{"formula": "Au5PdNb2Mg4", "sg": "I4/mmm", "xc": "PET-OMat-S (machine-learned potential)", "transverse speed of sound in a polycrystal [km/s]": 1.917, "elastic Debye temperature [K]": 246.7}
{"formula": "MgLu2IrO6", "sg": "R-3", "xc": "PBEsol", "transverse speed of sound in a polycrystal [km/s]": 2.341, "elastic Debye temperature [K]": 344.5}
{"formula": "Ni4Pt4Fe", "sg": "I4/mmm", "xc": "r²SCAN", "transverse speed of sound in a polycrystal [km/s]": 2.592, "elastic Debye temperature [K]": 367.1}
{"formula": "GaAl2Ag3Sc3Li3", "sg": "Imm2", "xc": "PBEsol", "transverse speed of sound in a polycrystal [km/s]": 3.163, "elastic Debye temperature [K]": 411.6}
{"formula": "Cd2BeSTe2", "sg": "Cm", "xc": "r²SCAN", "transverse speed of sound in a polycrystal [km/s]": 2.017, "elastic Debye temperature [K]": 223.5}
{"formula": "CdAgCuSiSe2Te2", "sg": "P1", "xc": "MACE-MPA-0 (machine-learned potential)", "transverse speed of sound in a polycrystal [km/s]": 1.688, "elastic Debye temperature [K]": 186.6}
{"formula": "AlCuZr", "sg": "P-6m2", "xc": "PBEsol", "transverse speed of sound in a polycrystal [km/s]": 3.051, "elastic Debye temperature [K]": 398.3}
{"formula": "AlAg2BTe2Se2", "sg": "C2", "xc": "PBEsol", "transverse speed of sound in a polycrystal [km/s]": 1.265, "elastic Debye temperature [K]": 148.7}
{"formula": "Ba4SiGe3O12", "sg": "P1", "xc": "rigid-ion Morse (force field)", "transverse speed of sound in a polycrystal [km/s]": 1.945, "elastic Debye temperature [K]": 249.3}
{"formula": "Ti6AlIn2N3", "sg": "C2/m", "xc": "SevenNet-0 (machine-learned potential)", "transverse speed of sound in a polycrystal [km/s]": 3.025, "elastic Debye temperature [K]": 418.2}
{"formula": "ordered Y2Se0.5S2.5", "sg": "Cm", "xc": "PET-OMat-S (machine-learned potential)", "transverse speed of sound in a polycrystal [km/s]": 2.767, "elastic Debye temperature [K]": 306.4}
{"formula": "H4MgCdO4", "sg": "P1", "xc": "MACE-MPA-0 (machine-learned potential)", "transverse speed of sound in a polycrystal [km/s]": 2.543, "elastic Debye temperature [K]": 403.9}
{"formula": "In6PSb5", "sg": "C222", "xc": "PBEsol", "transverse speed of sound in a polycrystal [km/s]": 1.976, "elastic Debye temperature [K]": 204.9}
{"formula": "Po3Se2S4", "sg": "P1", "xc": "PET-MAD-S 1.6+D3(BJ) (machine-learned potential)", "transverse speed of sound in a polycrystal [km/s]": 1.414, "elastic Debye temperature [K]": 155.2}
{"formula": "CaSO2", "sg": "Aea2", "xc": "PBEsol", "transverse speed of sound in a polycrystal [km/s]": 2.476, "elastic Debye temperature [K]": 345.7}
{"formula": "ordered Ga0.4Al0.6P", "sg": "Imm2", "xc": "PBEsol", "transverse speed of sound in a polycrystal [km/s]": 3.975, "elastic Debye temperature [K]": 482.1}
{"formula": "Mg2Ta2O7", "sg": "C2/m", "xc": "HSE06", "transverse speed of sound in a polycrystal [km/s]": 2.334, "elastic Debye temperature [K]": 328.4}
{"formula": "FeLa2MgSe6", "sg": "R-3", "xc": "PBEsol", "transverse speed of sound in a polycrystal [km/s]": 1.301, "elastic Debye temperature [K]": 155.9}
{"formula": "HgSb2S2Cl2", "sg": "C2/m", "xc": "PBEsol", "transverse speed of sound in a polycrystal [km/s]": 1.268, "elastic Debye temperature [K]": 141.5}
{"formula": "CdZnMg4S6", "sg": "C2/m", "xc": "HSE06", "transverse speed of sound in a polycrystal [km/s]": 3.588, "elastic Debye temperature [K]": 454.5}
{"formula": "ScBiS2", "sg": "P1", "xc": "r²SCAN", "transverse speed of sound in a polycrystal [km/s]": 1.829, "elastic Debye temperature [K]": 206.9}
{"formula": "Ga2ZnSeS3", "sg": "Cm", "xc": "PET-OMat-S+D3(BJ) (machine-learned potential)", "transverse speed of sound in a polycrystal [km/s]": 2.680, "elastic Debye temperature [K]": 319.9}
{"formula": "Zn2Rb2OSeS", "sg": "Cm", "xc": "MACE-MPA-0 (machine-learned potential)", "transverse speed of sound in a polycrystal [km/s]": 1.708, "elastic Debye temperature [K]": 195.8}
{"formula": "AlTa", "sg": "P21/m", "xc": "r²SCAN", "transverse speed of sound in a polycrystal [km/s]": 2.455, "elastic Debye temperature [K]": 321.6}